{"compound": "GaN (space group P63mc) doped with 1.2×10²¹ cm⁻³ Pb (2.78% of the Ga sublattice)", "system": "periodic array of neutral dopants, at the undoped r2SCAN lattice, no spin-orbit coupling", "method": "LAK on r²SCAN geometries", "remark": "not checked against measurements", "computed ε̄_s(maj) − EV of the in-gap Pb s level, majority spin [eV]": 2.08, "computed bottom of the majority-spin Pb s level in the gap above the valence band edge [eV]": 1.77, "computed maximum energy of the majority-spin Pb s-derived gap states above the VBM [eV]": 2.15, "occupation of the Pb s level in the gap, majority spin [%]": 100, "fraction on the lead atom of the majority-spin Pb s level in the gap [%]": 32}
{"compound": "InGaZnO4:Pb (R3m) at a doping concentration of 7.7×10²⁰ cm⁻³ (6.25% of In replaced)", "system": "crystal with Ga and Zn in separate layers, periodic array of neutral dopants, at the undoped r2SCAN lattice, no spin-orbit coupling", "method": "LAK on r²SCAN geometries", "remark": "not checked against measurements; its carriers are neither clearly free nor bound", "computed ε̄_s(maj) − EV of the in-gap Pb s level, majority spin [eV]": 1.40, "computed bottom of the majority-spin Pb s level in the gap above the valence band edge [eV]": 1.18, "computed maximum energy of the majority-spin Pb s-derived gap states above the VBM [eV]": 1.45, "occupation of the Pb s level in the gap, majority spin [%]": 100, "fraction on the lead atom of the majority-spin Pb s level in the gap [%]": 34}